Calculated properties

Compound & Space group & System & Functional & Remark & Result \\
\hline
CsSrSbBr6 & P312 & (11-20) surface, 3.8 Å film & vdW-DF2 & doubtful: the cells may differ in a second way, such as a distortion that only some of them made, so their differences needn't come from the stated change & ionization energy 6.55 eV \\
HfMo₁₁Ge₄ & C2 & middle pair & DFT-r2SCAN & - & shortest distance between the two Hf atoms 3.091 Å \\
BeZn₃Te₄ & P3m1 & beryllium-site boron (BBe), sublattice concentration 1/4 & DFT-r2SCAN & - & substitution energy 3.40 eV \\
HfS(110) surface & I4₁md & thickness t = 3.6 Å & HLE16 & - & work function 3.69 eV \\
Ag2In & P-62m & Cd substituting for In (site 1 of 2), 16.7% Cd & DFT-PBEsol & doubtful: the k-mesh, or the interpolation on it, may be too coarse & density of states within about 0.4 eV of the Fermi level 0.220 states/eV per atom \\
Hf₂MnPd₉ & P4/mmm & neutral vacancy on the palladium sublattice (VPd) (site 2 of 4), calculated in a cell of 24 atoms & DFT-r2SCAN & - & density of states within about 0.4 eV of the Fermi level 0.379 states/eV per atom; spin polarisation near the Fermi level 3.40 %; net spin moment of the cell 9.012 μB; largest spin moment on one atom 4.382 μB \\
MgBe₇C₄ & P-43m & - & DFT-HSE06 & - & density 2.508 g/cm³; mean distance to the nearest neighbour 1.910 Å; lattice constant a 4.476 Å; mean distance from Mg to its 4 nearest neighbours 2.025 Å; mean distance from Be to its 4 nearest neighbours 1.927 Å \\
Ba2CuZnO4 & P4/mmm & B substituting for Zn, 1 in 4 & optPBE-vdW & - & density of states within about 0.4 eV of the Fermi level 0.145 states/eV per atom \\
ZrAu6Ag & C2/m & neutral Au vacancy (next to 1 Ag, 8 Au and 3 Zr), 32-atom cell, from the pure elements & DFT-HSE06 & doubtful: it includes the strain energy of another functional's geometry & formation energy 1.13 eV \\
Ge₃Bi₁₀Se₂Te₂₁ & P3 & closely spaced impurity pair & r2SCAN+rVV10 & - & shortest distance between the two Se atoms 4.569 Å \\
Fe₂Co₃Ni₄(100) surface & C2/m & thickness t = 10.0 Å & TM & - & work function 4.48 eV \\
Ag₃Sn(100) surface & I4/mmm & thickness t = 8.4 Å & MS0 & doubtful: the k-mesh, or the interpolation on it, may be too coarse & density of states within about 0.2 eV of the Fermi level 0.412 states/eV per atom \\
CaPt₂GaSi(100) surface & P4/nmm & thickness t = 6.2 Å & r2SCAN+D3(BJ)-ATM & - & density of states within about 0.2 eV of the Fermi level 0.398 states/eV per atom \\
BaMgBiH & P4/nmm & - & DFT-PBEsol & - & formation energy -0.67 eV/atom \\
Na2TcI6 & R-3 & - & DFT (LDA) & - & density of states within about 0.2 eV of the Fermi level 1.182 states/eV per atom \\
YHfCo₄ & F-43m & - & DFT-PBEsol & - & density of states within about 0.4 eV of the Fermi level 1.252 states/eV per atom; spin polarisation near the Fermi level -35.20 %; largest spin moment on one atom 0.750 μB \\